Calculated properties

Formula; Space group; Theory; rms vibrational amplitude of silver along a single axis at T = 298 K [Å]; rms vibrational amplitude of magnesium along a single axis at T = 298 K [Å]; rms vibrational amplitude of rhodium along a single axis at T = 298 K [Å]; rms vibrational amplitude of fluorine along a single axis at T = 298 K [Å]
AgMgRhF6; P-31c; r²SCAN; 0.121; 0.111; 0.099; 0.131